First-principles data

Crystal; Symmetry; Case; Functional; Result; measured
Mg5As2Te2; P-3m1; -; r2SCAN+rVV10; "ρ 4.18 g/cm3; E_hull (compound itself excluded from the hull) 22 meV atom⁻¹; cohesive energy (E_coh) 3.11 eV/atom"; -
CaOsSi; P4/nmm, No. 129; no spin; DFT (r2SCAN); "ρ 7.07 g/cm3; cohesive energy (E_coh) 5.50 eV/atom; DOS(EF) 0.375 per eV per atom"; -
CsNiCl3; P6_3/mmc, No. 194; -; hybrid DFT (HSE06); E_form -1.66 eV/atom; -
BaAlBO4; P63; -; DD-r2SCANH with spin-orbit coupling; calculated band gap 8.00 eV; -
RbKO; R-3m, No. 166; -; vdW-DF3-opt2; "calculated smallest direct bandgap minus fundamental bandgap of an isolated layer 0.27 eV; monolayer ionization potential 1.94 eV; vacuum-level shift from one side of a freestanding layer to the other 0.00 eV; calculated band gap shift of the free-standing single layer relative to the bulk -0.48 eV; 2D magnetization M2D of a freestanding layer 0 μB per nm²"; -
CsPb2InO6; Cmcm, No. 63; -; r2SCAN+rVV10; "shear modulus G 21 GPa; E-modulus 55 GPa"; -
Cs2PbHgTe4; I-42m, No. 121; -; r2SCAN+rVV10; atomic volume 39.1 Å³/atom; -
NaMnO2; P21/c; -; r2SCAN+U; E_form -2.00 eV/atom; -
ZrCl4; Pca2_1, No. 29; -; hybrid DFT (HSE06); calculated band gap 4.85 eV; -
NiCrO3; R3c, No. 161; -; r2SCAN+U+rVV10; magnetic moment per atom 0.80 Bohr magnetons per atom; -
CsTlSn2Te6; P1, No. 1; -; HSEsol; "calculated lowest direct bandgap 1.60 eV; ρ 5.70 g/cm3; E_hull (compound itself excluded from the hull) 19 meV atom⁻¹"; -
Na3MgNbO5; P-1, No. 2; -; DFT (r2SCAN); "ρ 3.93 g/cm3; E_hull (compound itself excluded from the hull) 34 meV atom⁻¹; cohesive energy (E_coh) 5.07 eV/atom"; -
Ti2CoIr; Fm-3m, No. 225; no spin; DFT (r2SCAN); "ρ 10.31 g/cm3; cohesive energy (E_coh) 5.89 eV/atom; DOS(EF) 1.32 per eV per atom"; -
SiAs2; P-31m, No. 162; -; r2SCAN+rVV10; magnetic moment per atom 0.00 Bohr magnetons per atom; -
PtCuBe2; Cmme, No. 67; -; DFT (r2SCAN); magnetic moment per atom 0.00 Bohr magnetons per atom; -
SrSO4; P6_222, No. 180; -; PBEsol, quasi-harmonic to first order; "orientationally averaged linear TEC α at T = 300 K (GGA-PBEsol) 8.3 10⁻⁶/K; DFT-PBEsol average linear TEC in the range 300–1000 K 9.5 10⁻⁶/K; mode-averaged Grüneisen parameter at 300 K calculated with the PBEsol functional 0.77"; -
GeSi4; I4_1/a, No. 88; -; DFT (r2SCAN); E_form 0.00 eV/atom; -
LaPt2Si2; P4/nmm, No. 129; -; DFT (PBEsol); E_form -1.17 eV/atom; -
BaGdAuTe3; Cmcm, No. 63; -; DFT (PBE); "maximum atomic magnetic moment μ_max 6.89 μB; saturation magnetisation μ_0M_s 0.00 T; min(E_non-FM) − EFM -4 meV per magnetic atom"; -
Pd3Se2S4; C2/c, No. 15; -; DFT (r2SCAN); "ρ 4.93 g/cm3; E_hull (compound itself excluded from the hull) 23 meV atom⁻¹; cohesive energy (E_coh) 3.56 eV/atom"; -
KPdPS4; P4_2/mnm, No. 136; -; r2SCAN+rVV10; magnetic moment per atom 0.00 Bohr magnetons per atom; -
LiSr2RhH4; I4/mmm, No. 139; -; DFT (r2SCAN); E_form -0.52 eV/atom; -
KCuP2S6; P1; -; r2SCAN+rVV10; atomic volume 21.5 Å³/atom; -
K2PdI6; I4/m, No. 87; -; r2SCAN+rVV10; "ρ 4.78 g/cm3; E_hull (compound itself excluded from the hull) -1 meV atom⁻¹; cohesive energy (E_coh) 2.52 eV/atom"; -
SrZn2; P4/nmm, No. 129; -; DFT (r2SCAN); magnetic moment per atom 0.00 Bohr magnetons per atom; -
VWRe2B4; Pmm2; -; DFT (r2SCAN); bulk modulus B0 349 GPa; -
MnRhZn; Imm2, No. 44; -; DFT (r2SCAN); atomic volume 13.8 Å³/atom; -
Ba2AuAlSi2; P-6m2, No. 187; -; DFT (r2SCAN); calculated band gap 0.00 eV; -
Zr2Ga; I4/mcm; -; DFT (PBE); calculated band gap 0.00 eV; band gap = 0 eV (C16, a metal, no gap)
Sr2LuSbO6; R-3, No. 148; -; G₀W₀@r2SCAN; calculated direct–fundamental quasiparticle gap difference (G₀W₀, electron–hole interaction neglected) 0.24 eV; -
InGaF6; R-3, No. 148; -; DFT (r2SCAN); "ρ 4.77 g/cm3; E_hull (compound itself excluded from the hull) -6 meV atom⁻¹; cohesive energy (E_coh) 4.17 eV/atom"; -
chalcopyrite CuAlS2; I-42d; -; HSEsol; E_form -1.00 eV/atom; -